Compound  Space group  Theory  Remark  Mixing enthalpy with respect to Cmcm ZrTi2N4 and Cmcm ZrV2N4 [meV atom⁻¹]
ZrTiVN4  Cmc21  HSE06  doubtful: the cell and its end members may not have kept one structure  -23.34